LaAl2In3Te6 (Cm)
functional: optB86b-vdW
remark: doubtful: it includes the strain energy of another functional's geometry
mixing energy relative to LaInTe2 and AlInTe2 in the R3m structure: 44.75 meV/atom